First-principles data

r2SCAN+rVV10 gives polar orthorhombic (Pca21) ZrO2 with Y on 3.12% of the cation sites and H on 1.56% of the anion sites (stress-free, one quasi-random Zr31YO63H cell, lowest unconstrained path found for polarization reversal in 32 formula units) (remark: not checked against measurements; its saddle is one of uniform reversal) a barrier height for polarization switching of 38.4 meV per formula unit.

GGA-PBEsol gives Pca2₁ HfO2 with 6.25% Y on cation sites, compensated by vacancies on 1.56% of O sites ((111) film with ε_xx = ε_yy = +1% in the film plane, one Hf30Y2O63 SQS supercell, all polar units switched together via the tetragonal phase) (remark: not checked against measurements; the tetragonal structure is distorted) a barrier height for polarization switching of 55.6 meV per formula unit, an end-point energy difference of the switching path (final minus initial) at fixed dopant arrangement of 14.1 meV per formula unit and a c-axis spontaneous polarization, half the polarization change on switching of 47.4 μC/cm2.

GGA-PBEsol gives Pca2₁ Hf0.5Zr0.5O2 with 12.5% Sc on cation sites, compensated by vacancies on 3.12% of O sites ((111) film with ε_xx = ε_yy = +2% in the film plane, one Hf14Zr14Sc4O62 SQS supercell, all polar units switched together via the tetragonal phase) (remark: not checked against measurements; the polar phase is strongly distorted) a barrier height for polarization switching of 11.7 meV per formula unit, an end-point energy difference of the switching path (final minus initial) at fixed dopant arrangement of 3.8 meV per formula unit and a c-axis spontaneous polarization, half the polarization change on switching of 35.3 μC/cm2.

HSE06 on r2SCAN+rVV10 geometries gives HfO2:N,F in the polar Pca21 orthorhombic phase, 3.12% N and 3.12% F anion-site substitution (no applied stress, Hf32O60N2F2 supercell, polarization reversed uniformly by way of the tetragonal phase) (remark: not checked against measurements; the tetragonal structure is distorted) a barrier height for polarization switching of 81.6 meV per formula unit.

GGA-PBEsol predicts that Sn-alloyed polar Pca2₁ ZrO2 with Sn on 6.25% of cation sites ((111) film, +2% biaxial strain, one Zr30Sn2O64 SQS, lowest-barrier unconstrained switching path found, 32 f.u.) (remark: not checked against measurements; the saddle is unconfirmed) has a barrier height for polarization switching of 19.1 meV per formula unit.

r²SCAN predicts that polar orthorhombic (Pca21) HfO2 with Sc on 3.12% of the cation sites and P on 3.12% of the cation sites (stress-free, one quasi-random Hf30ScPO64 cell, uniform polarization reversal with the polar and spacer layers swapping roles) (remark: not checked against measurements; another path to the same state is lower) has a barrier height for polarization switching of 57.2 meV per formula unit.

HSE06 on r2SCAN+rVV10 geometries gives wurtzite GaN with Zn on 8.33% of the cation sites and Si on 8.33% of the cation sites ((0001) film at 0% biaxial strain, one quasi-random Ga40Zn4Si4N48 cell, lowest unconstrained path found for polarization reversal in 48 formula units) (remark: not checked against measurements) a barrier height for polarization switching of 100.0 meV per formula unit.

GGA-PBEsol gives polar orthorhombic (Pca21) Hf0.25Zr0.75O2 with Y on 6.25% of the cation sites and compensating vacancies on 1.56% of the O sites (stress-free, one quasi-random Zr23Hf7Y2O63 cell, uniform polarization reversal through the tetragonal structure) (remark: not checked against measurements) a barrier height for polarization switching of 34.9 meV per formula unit, an end-point energy difference of the switching path (final minus initial) at fixed dopant arrangement of 13.1 meV per formula unit and a c-axis spontaneous polarization, half the polarization change on switching of 49.1 μC/cm2.

LDA gives wurtzite AlN with Y on 8.33% of the cation sites ((0001) film at +2% biaxial strain, one quasi-random Al44Y4N48 cell, uniform polarization reversal through the layered hexagonal structure) (remark: not checked against measurements) a barrier height for polarization switching of 234.8 meV per formula unit and an end-point energy difference of the switching path (final minus initial) at fixed dopant arrangement of 0.4 meV per formula unit.

HSE06 on r2SCAN+rVV10 geometries gives wurtzite AlN with Mg on 25% of the cation sites and Ge on 25% of the cation sites (stress-free, one quasi-random Al24Mg12Ge12N48 cell, lowest unconstrained path found for polarization reversal in 48 formula units) (remark: not checked against measurements) a barrier height for polarization switching of 88.8 meV per formula unit.